PBEsol predicts that LaScInN$_{3}$ (space group Imm2) has a calculated band gap of 0.22 eV.